Simulation summary

Formula; System; Functional; Remark; Log10 of the prefactor of the reaction from the adsorbed state in s⁻¹ (250 °C); Log10 of the rate constant of the reaction from the adsorbed state in s⁻¹ (250 °C)
amorphous SiO2 with 4.1 OH per nm²; "reaction O-[C6H15Si]* + HfCp(NMe2)3 → O-Hf(C5H5)(NMe2)2* + [C6H15Si]NMe2 (HfCp(NMe2)3 = (cyclopentadienyl)tris(dimethylamido)hafnium) at a full inhibitor layer of butyl(dimethylamino)dimethylsilane (bound by SiMe2(nBu)(NMe2) + H* → SiC6H15* + C2H7N; 2.1 per nm²), less one molecule per cell,, 1.45 nm² cell, gas at 10 Pa"; transition-state theory on r2SCAN+rVV10; "not checked against measurements; from a constrained structure, not a true saddle; one patch of a glass that a learned potential made; the slab has a lower form; with estimated vibrations"; 11.7; -6.1
bare Ru(0001); "reaction [C4H9S]* + Ru(PhEt)(Et-chd) → [C4H9S]Ru(PhEt)* + Et-chd (Ru(PhEt)(Et-chd) = (1-ethyl-1,4-cyclohexadiene)(ethylbenzene)ruthenium) at a full inhibitor layer of butanethiol (bound by BuSH → C4H9S* + ½ H2; 5.7 per nm²), less one molecule per cell,, 1.57 nm² cell, gas at 10 Pa"; transition-state theory on r2SCAN+rVV10; "not checked against measurements; a structure isn't fully relaxed; from a constrained structure, not a true saddle; its electronic state is in doubt; with estimated vibrations"; 15.0; -33.9
amorphous Si3N4 with 4.3 NH2 and 4.3 NH per nm²; "reaction Mo(CO)6 → MoC6O6(NH2)* (in which the surface's Si-N bond parts, with what it took from the surface in brackets) at a full inhibitor layer of butanoic acid (bound by nPrCOOH + NH2* → C4H7O2* + NH3; 4.3 per nm²), less one molecule per cell,, 1.16 nm² cell, gas at 10 Pa"; transition-state theory on r2SCAN+rVV10; "not checked against measurements; its edge-sharing tetrahedra may be unusually reactive; one patch of a glass that a learned potential made; the slab has a lower form; with estimated vibrations"; 12.2; -4.9